At the PET-MAD-S 1.6+D3(BJ) (machine-learned potential) level, a sheet of hexagonal In2SeS in P63mc (1L) shows a cleavage energy of 0.3 J m⁻².

According to PET-OMat-S (machine-learned potential), triclinic TiWMo2Al12 in P-1 has a bulk modulus of 132 GPa.

At the GFN1-xTB (tight binding) level, an As-on-Ge substitution (site 4 of 9) in rhombohedral Ge9Si in R3m (1 out of 36) shows a theoretical E_gap (HOMO-LUMO) of 0.000 eV.

According to GGA-PBEsol, a neutral vacancy on the P sublattice in rhombohedral InScNP in R3m (periodic cell with 28 atoms) has an avg. 1NN radial relaxation around the defect (+ outward, − inward) of -0.223 Å and a maximum atomic displacement in the host lattice of 0.405 Å.